Calculated properties

Within r2SCAN meta-GGA, orthorhombic Sr$_{2}$RhO$_{5}$ in P2$_{1}$2$_{1}$2$_{1}$ is found to have an energy gain ΔE of the spin-spiral (SS) state vs. the lowest collinear state of 2.0 meV per magnetic atom and a deviation from collinearity of the nearest mutually rotated spins in the spin spiral of 62 deg.

monoclinic Mg$_{6}$Ni$_{4}$Mn$_{5}$O$_{20}$ in C2 was studied in r2SCAN+U, where its energy gain ΔE of the spin-spiral (SS) state vs. the lowest collinear state equals 1.3 meV per magnetic atom, its spin-spiral rotation angle per unit length equals 214 ° per nm and its real-space periodicity of the spiral magnetic order equals 17 Å.

Within r2SCAN meta-GGA, Nb2Mn3Ge in P63/mmc is found to have an energy gain ΔE of the spin-spiral (SS) state vs. the lowest collinear state of 0.0 meV per magnetic atom, a spin-spiral rotation angle per unit length of 0 ° per nm and a deviation from collinearity of the nearest mutually rotated spins in the spin spiral of 0.00 deg.

Within r2SCAN+U, trigonal Na$_{2}$LaTi$_{2}$RuO$_{9}$ in P$\bar{3}$c1 is found to have an energy gain ΔE of the spin-spiral (SS) state vs. the lowest collinear state of 5.7 meV per magnetic atom, a spin-spiral rotation angle per unit length of 440 ° per nm, a real-space periodicity of the spiral magnetic order of 8 Å and a deviation from collinearity of the nearest mutually rotated spins in the spin spiral of 60 deg.